First-principles data

Formula, Symmetry, Method, Remark, Maximum zone-center phonon frequency (no LO-TO splitting) [cm^-1]
LaCuAl₃ intermetallic, I4mm, PET-MAD-S 1.6 (machine-learned potential), without LO-TO splitting, 305